Task: estimate the r2SCAN+SOC result for a neutral Ti self-interstitial in cubic Ba₂NbO₆Ti (Fm3̄m) (relative to the pure elements, supercell of 40 atoms).
Answer: formation energy 5.43 eV

Q: What does GGA-PBEsol give for the neutral N vacancy (next to 1 Ga and 3 In) in hexagonal AlGaInN₃ (P6₃mc) (relative to the pure elements, supercell of 48 atoms)?
A: The formation energy is 1.37 eV.

Task: estimate the r2SCAN+rVV10 result for a neutral Mn antisite on the Zn site in orthorhombic Au₅MnZn₂ (Pbam) (relative to the pure elements, supercell of 32 atoms) (remark: doubtful: it includes the strain energy of another functional's geometry).
Answer: formation energy -0.30 eV

Q: What does MACE-MPA-0 (machine-learned potential) give for the neutral K vacancy in tetragonal Cl₂I₂K₂Mg (I4/mmm) (relative to the pure elements, supercell of 35 atoms)?
A: The formation energy is 2.54 eV.